Computed values

rhombohedral ZnMn₄O₈ in R3̄m
functional: r2SCAN+U shifted to the HSE06 gap
calculated offset of the absorption onset above the band gap: 0.48 eV
direct-transition absorption onset at α = 10 × 10⁴ cm⁻¹: 2.28 eV
direct optical absorption coefficient α at λ = 589 nm: 2.8 per μm
ideal solar cell efficiency for a 0.5 μm thick absorber with direct absorption only: 19.2 %

trigonal CaHfTeO₆ in P3̄1c
functional: r²SCAN
electron density-of-states effective mass: 0.77 m₀
effective density of states for electrons at room temperature: 1.7e+19 cm^-3
ΔE to next CB: 0.09 eV
effective mass of holes: 6.7 m₀
hole DOS effective mass: 13 m₀
effective density of states in the valence band at room temperature: 1.2e+21 cm^-3

hexagonal Zr₂GeN in P6₃/mmc
functional: r²SCAN
optical dielectric constant (real part, 633 nm): 0.36
imaginary part of the dielectric constant at a wavelength of 633 nm: 17

orthorhombic RbPuBr₃ in Pnma
functional: r2SCAN+U
m(Pu): 5.58 Bohr magnetons

trigonal FeCo₃Ni₈ in P3̄1m
functional: r²SCAN
d_NN(Ni–Ni): 2.46 Å
d_NN(Co–Co): 2.47 Å
Fe–Ni nearest-neighbor distance: 2.47 Å

orthorhombic Sr₂Ir₂ZnGa in Ibam
functional: r²SCAN
electronic density of states N(E_F) with SO coupling: 0.23 per eV per atom

orthorhombic Ca₂NiIrZn in Imm2
functional: r²SCAN
G: 35.8 GPa
Young modulus: 93.4 GPa
transverse contraction ratio: 0.31
crystal density: 6.76 g/cc
bulk modulus: 78.7 GPa
universal anisotropy index A^U: 0.41

BaMg2Al2 in I4/mmm
functional: r²SCAN
B_0: 39 GPa

orthorhombic Y₂CrVO₈ in F222
functional: r2SCAN+U
C11: 321 GPa
C12: 86.0 GPa
C13: 91.9 GPa
C22: 161 GPa
C23: 130 GPa
C33: 168 GPa

rhombohedral SrAg₄In₂Al in R3̄m
functional: r²SCAN
Sr 4d contribution to N(E_F) in states per eV per Sr atom: 0.60
Ag 4d contribution to N(E_F) in states per eV per Ag atom: 0.043
In 5s contribution to N(E_F) in states per eV per In atom: 0.057
In 5p contribution to N(E_F) in states per eV per In atom: 0.44
Al 3p contribution to N(E_F) in states per eV per Al atom: 0.29

CsAlThTe4 in P21/m
functional: r2SCAN+rVV10
E_hull: 17 meV per atom
cohesive energy per atom: 4.15 eV per atom
crystal density: 5.67 g/cc
energy of formation including the spin-orbit interaction: -1.157 eV per atom

hexagonal Sc₂Zn₆Si₃ in P6̄2m
functional: r²SCAN
dip position in the reflection spectrum: 410 nm
reflectance R(λ_dip): 54 %

orthorhombic K₂Pa₂Se₅ in Cmce
functional: r2SCAN+rVV10
Pa–Se nearest-neighbor distance: 2.87 Å
K–Se nearest-neighbor distance: 3.26 Å

PuIrSn in P-62m, 193Ir Mössbauer spectrum
functional: r²SCAN
average Mössbauer isomer shift (IS) referenced to iridium metal: 0.95 mm/s

monoclinic Ca₂Cu₇Ga₃ in P2/m
functional: r²SCAN
reflectance at 450 nm: 52 %
reflectance at 550 nm: 61 %
reflectance at 633 nm: 75 %
reflectance at 650 nm: 77 %

hexagonal Hf₃CoAl₃Si₂ in P6̄2m
functional: r²SCAN
lightness in the CIE L*a*b* color space: 78
color coordinate a*: 0.00
CIELAB b*: 2
chroma C*: 2

tetragonal Ca₂Cu₇Al in P4̄m2
functional: r²SCAN
D(E_F): 0.41 per eV per atom

trigonal La₂Pd₃PtGa₂ in P3m1
functional: r²SCAN
unscreened Drude plasma energy: 4.62 eV
lowest bare plasma energy over all polarisations: 3.24 eV
lowest plasmon frequency: 12.19 eV
negative of the ratio of the real to the imaginary part of the permittivity at 633 nm: 0.31
total solar absorptance of an opaque surface: 40 %
visible light transmittance of a 10 nm film: 44 %

hexagonal Zn₄InGaO₇ in P6₃/mmc
functional: r²SCAN
average net Bader charge per Zn atom: 1.30 e
average net Bader charge per In atom: 1.95 e
average net Bader charge per Ga atom: 1.97 e
average net Bader charge per O atom: -1.30 e

tetragonal CrFe₂Ru in P4/mmm
functional: r²SCAN
Cr 3d contribution to N(E_F) in states per eV per Cr atom: 0.76
Fe 3d contribution to N(E_F) in states per eV per Fe atom: 0.95
Ru 4d contribution to N(E_F) in states per eV per Ru atom: 0.77

Ti6Ge2Si in P-62m
functional: r²SCAN
Ti 3d contribution to N(E_F) in states per eV per Ti atom: 0.64
Ge 4s contribution to N(E_F) in states per eV per Ge atom: 0.002
Ge 4p contribution to N(E_F) in states per eV per Ge atom: 0.092
Si 3p contribution to N(E_F) in states per eV per Si atom: 0.024

MnRuGe in P-62m
functional: r2SCAN with spin–orbit coupling
magnetocrystalline anisotropy energy per unit volume: 1.37 MJ/m³
MAE: 0.37 meV per magnetic atom
anisotropy field B_a: 3.1 T
dimensionless magnetic hardness (κ): 1.16
theoretical maximum energy product: 252 kJ/m³
spin contribution to the magnetization: 1.13 T

hexagonal Ti₄SnC₂P in P6̄m2
functional: r²SCAN
plasma energy: 3.02 eV
root mean square (RMS) electron velocity on the Fermi surface: 4.12 ×10⁵ m/s
interconnect figure of merit ρλ: 22.8 ×10⁻¹⁶ Ω m²
smallest principal plasma frequency: 1.78 eV
maximum plasma frequency: 3.48 eV
ρλ product along the best axis: 17.3 ×10⁻¹⁶ Ω m²

orthorhombic Ba₅Al₂S₈ in Cmce
functional: r2SCAN with spin–orbit coupling
spin-orbit-induced spin splitting in the valence band: 0.00 meV
linear spin-splitting coefficient for holes: 0.00 eV Å
spin splitting Δ_CB: 0.00 meV
linear spin-splitting coefficient of the conduction band: 0.00 eV Å

Sr2MgSn2 in C2/m
functional: r²SCAN
lightness in the CIE L*a*b* color space: 77
color coordinate a*: -3
CIELAB b*: 0.00
chroma C*: 3

orthorhombic LaY₂Si₄ in Immm
functional: r²SCAN
ΔH_f: -0.83 eV per atom

monoclinic CoFeP₄O₁₂ in C2/c
functional: r2SCAN+U
B_0: 66 GPa

orthorhombic ScPt₂Sn in Pmmn
functional: r²SCAN
occupation n_3d per Sc atom: 1.9
occupied Sc 3d band center relative to the Fermi level: -2.98 eV
occupation n_5d per Pt atom: 9.0
occupied Pt 5d band center relative to the Fermi level: -3.71 eV
occupation n_5s per Sn atom: 1.4
occupied Sn 5s band center relative to the Fermi level: -8.44 eV

tetragonal K₃MgH₅ in I4/mcm
functional: r²SCAN
average net Bader charge per K atom: 0.80 e
average net Bader charge per Mg atom: 1.60 e
average net Bader charge per H atom: -0.80 e

monoclinic Mg₃MnO₂(BO₃)₂ in C2/m
functional: r2SCAN with spin–orbit coupling
magnetocrystalline anisotropy energy per unit volume: 0.045 MJ/m³
MAE: 0.037 meV per magnetic atom
spin contribution to the magnetization: 0.27 T

tetragonal VFeNi₂ in P4/mmm
functional: r2SCAN with spin–orbit coupling
magnetocrystalline anisotropy energy per unit volume: -0.27 MJ/m³
MAE: -0.039 meV per magnetic atom
spin contribution to the magnetization: 0.22 T

tetragonal MgPd₂CuH in P4/mmm
functional: r²SCAN
ΔH_f: -0.38 eV per atom